DFT results

r2SCAN gives Ir8 Rh1 in I4/mmm a formation enthalpy of -0.01 eV per atom.